Calculations on the (Cu_Zn + V_Zn) complex in wurtzite zinc monoxide [P6_3mc] (charge 0, spin 3/2, about C1 symmetry, nucleus: Zn with 4 O at 1.94 to 2.01 Å, 4.57 Å from the atom with the most spin) with PBEsol on HSE06 geometries (remark: another electronic state than HSE06's; sensitive to the k-mesh) yield a zinc-67 nuclear quadrupole coupling constant (NQCC) of 10.9 MHz and a Voronoi atomic spin population ρ of 0.010 electrons. With DD-PBE0 on HSE06 geometries, we obtain for a vacancy of Zn next to interstitial H in InGaZnO4 [P2/m] (Ga and Zn ordered in rows, charge 0, spin 1/2, about C1 symmetry, nucleus: Zn with 4 O at 1.97 to 2.00 Å, 2.0 Å from the atom with the most spin) (remark: this charge is never the stable one) a zinc-67 nuclear quadrupole coupling constant (NQCC) of 10.4 MHz and a Voronoi atomic spin population ρ of 0.000 electrons. Calculations on the (Zn_Si + O_i) complex in c-elemental silicon (charge -1, spin 1/2, about Cs symmetry, nucleus: Zn with 4 Si at 2.34 to 2.48 Å, part of the defect, 2.48 Å from the atom with the most spin) with PBEsol on HSE06 geometries yield a zinc-67 nuclear quadrupole coupling constant (NQCC) of 40.1 MHz and a Voronoi atomic spin population ρ of 0.113 electrons.